DFT results

compound	space group	case	theory	zero-phonon line for hole capture in charge state 0 [eV]	relaxation energy for hole capture in charge state 0 [eV]	mean phonon energy ħω for hole capture at q = 0 [meV]	lower limit on the Huang–Rhys factor for hole capture by a center of charge 0	classical barrier for nonradiative hole capture in charge state 0 [eV]	PL peak position for radiative hole capture by the 0 charge state [eV]
orthorhombic scandium vanadate	Cmcm, no. 63	hydrogen interstitial	r2SCAN with HSE06 band edges	3.45	1.15	95	12.1	1.15	2.30